According to r2SCAN on HSE06 geometries, a pair made of a B substitutional on Ga and a Ga-on-As antisite (BGa–GaAs) in gallium(III) arsenide (charge +1, spin 1/2, about Cs symmetry, nucleus: As with 4 Ga at 2.45 to 2.48 Å, 3.79 Å from the atom with the most spin, mean of 2 alike) (remark: probably depends on the cell's size; the isotropic part lacks core polarization; in a test radical the isotropic part was over 25% off the all-electron value) has a ⁷⁵As isotropic hyperfine coupling constant a_iso of 33.2 MHz and an axial hyperfine interaction parameter b for ⁷⁵As (where A∥ = a + 2b) of 12.4 MHz.
According to r2SCAN on HSE06 geometries, As on N's site next to interstitial F in wurtzite GaN [P63mc] (charge 0, spin 1/2, about Cs symmetry, nucleus: As with 1 F at 2.15 Å and 4 Ga at 2.30 to 2.40 Å, part of the defect and with the most spin) (remark: this charge is never the stable one; the isotropic part lacks core polarization; in a test radical the isotropic part was over 25% off the all-electron value) has a ⁷⁵As isotropic hyperfine coupling constant a_iso of 70.5 MHz and an axial hyperfine interaction parameter b for ⁷⁵As (where A∥ = a + 2b) of 163 MHz.